Compound, Case, Method, Remark, Heat of reaction at 298 K (ΔH) [eV]
TaF5(g) + 39/4 SiH2Cl2(g) → TaSi2(s) + 5/4 SiF4(g) + 13/2 SiHCl3(g) + 13/2 H2(g), -, ωB97M-V with measured sublimation enthalpies and rev-vdW-DF2's formation energy of the solid, this method missed its lab check, -3.72
reaction 2 CoH(PF3)4(g) + 9 Al(CH3)3(g) + 7/2 H2(g) → Co2Al9(s) + 8 PF3(g) + 18 CH3(g) + 9 CH4(g), -, ωB97M(2) with measured sublimation enthalpies and rev-vdW-DF2's formation energy of the solid, the same calculation in ωB97M-V missed its lab check, 31.01
the reaction NiCp2(g) + 2 SiH3N(CH3)2(g) → NiSi2(s) + 2 CpH(g) + 2 HN(CH3)2(g) + H2(g), -, CCSD(T) with measured sublimation enthalpies and rev-vdW-DF2's formation energy of the solid, -, -1.04
reaction Ru(PhEt)(chd)(g) + 16 O3(g) → Ru(s) + C6H6(g) + 8 CO2(g) + 6 H2(g) + 16 O2(g), "PhEt: ethylbenzene, chd: 1,3-cyclohexadiene", ωB97M(2) with measured sublimation enthalpies, the same calculation in ωB97M-V missed its lab check, -62.36
reaction MoOCl4(g) + 2 chd(g) → Mo(s) + 2 C6H6(g) + 1/2 O2(g) + 4 HCl(g), "chd: 1,3-cyclohexadiene", CCSD(T) with measured sublimation enthalpies, -, 1.21
reaction 5 Al(C2H5)3(g) + 2 Ni(CH2CHCH2)2(g) → Ni2Al3(s) + 2 Al(CH2CHCH2)(C2H5)2(g) + 11 C2H4(g) + 3 C2H2(g) + 15/2 H2(g), -, ωB97M-V with measured sublimation enthalpies and rev-vdW-DF2's formation energy of the solid, this method missed its lab check, 9.40
the reaction Rh(CH2CHCHCH2)Cp(g) + 47/4 O2(g) → Rh(s) + 9 CO2(g) + 11/2 H2O(g), -, CCSD(T) with measured sublimation enthalpies, -, -53.45
the reaction Ir(MeCp)(chd)(g) + 63/2 H2O2(g) → Ir(s) + 12 CO2(g) + 39 H2O(g), "chd: 1,3-cyclohexadiene", CCSD(T) with measured sublimation enthalpies, -, -104.78
reaction Co(CO)3(NO)(g) + 2/3 Si3H8(g) → CoSi2(s) + 3 CO(g) + 8/3 H2(g) + NO(g), -, ωB97M-V with measured sublimation enthalpies and rev-vdW-DF2's formation energy of the solid, this method missed its lab check, -1.43
reaction Ru(acac)3(g) + Al(CH3)3(g) → RuAl(s) + Hacac(g) + 3/2 CH3CCC(CH3)O(g) + CH3CHO(g) + 3/2 CO(g) + 1/2 H2(g) + 2 CH4(g), "Hacac: acetylacetone (enol), acac: acetylacetonate", ωB97M-V with measured sublimation enthalpies and rev-vdW-DF2's formation energy of the solid, this method missed its lab check, 1.89
reaction Ni(iPr-dad)2(g) + Al(CH3CH(CH2)CH3)3(g) → NiAl(s) + 8 CH3CCH(g) + 4 HCN(g) + 23/2 H2(g), "iPr-dad: 1,4-diisopropyl-1,4-diazabutadiene", ωB97M(2) with measured sublimation enthalpies and rev-vdW-DF2's formation energy of the solid, the same calculation in ωB97M-V missed its lab check, 22.77
reaction Ni(Me-amd)2(g) → Ni(s) + 2 CH3NCCH2(g) + 2 HCN(g) + 3 H2(g), "Me-amd: N,N'-dimethylacetamidinate", ωB97M-V with measured sublimation enthalpies, this method missed its lab check, 5.07